First-principles data

Ca7Sn16TcO32 in Cm by DFT (r2SCAN) (remark: the magnetic order is undecided) → largest atomic moment 3.25 μB, magnetisation 0.07 T, lead of parallel spins over the best other order 0.0 meV per magnetic atom